Q: What does ωB97X-D3(BJ) give for gaseous Hf(NHtBu)(OMe)3⁺ (doublet, cation of: (tert-butylamido)trimethoxohafnium)?
A: The Hirshfeld charge on the Hf atom is 0.91 e, the Hirshfeld charge on the tert-butylamido ligand is 0.48 e, the Hirshfeld charge on each methoxo ligand is -0.13 e, the Hirshfeld spin population on the Hf atom is 0.03, the Hirshfeld spin population on the tert-butylamido ligand is 0.94 and the Hirshfeld spin population on each methoxo ligand is 0.02.